Simulation summary

Crystal; System; Method; Result
wurtzite Al0.75Sc0.25N doped with 12.5% La on the cation sites; zero stress, one Al30Sc12La6N48 SQS supercell, coherent switching path through the planar layered-hexagonal structure; r²SCAN+rVV10; "volume per cation site (at the transition state) 23.96 Å³; c/a ratio (at the transition state) 1.260; computed band gap (at the transition state) 2.0 eV"
Zn-Ti co-doped wurtzite AlN with 8.33% Zn and 8.33% Ti on the cation sites; zero pressure, one Al40Zn4Ti4N48 SQS; r²SCAN+rVV10; "volume per cation site 21.26 Å³; c/a ratio 1.590; mean internal parameter u 0.3836"
wurtzite AlN doped with 4.17% Cr on the cation sites; zero pressure, one Al46Cr2N48 SQS; r²SCAN+rVV10; "volume per cation site 20.85 Å³; c/a ratio 1.594; mean internal parameter u 0.3830; net spin moment of the cell (from a start with parallel spins) 6 μB"
monoclinic Hf0.5Zr0.5O2, space group P21/c, doped with magnesium (6.25% of cation sites) and containing 3.12% compensating oxygen vacancies; epitaxially strained to the (001) plane of the polar phase at 0% biaxial strain, in its own lowest-energy orientation, single Hf15Zr15Mg2O62 SQS; r²SCAN+rVV10; "volume per cation site 34.37 Å³; mean in-plane stress (positive if tensile) -0.7 GPa"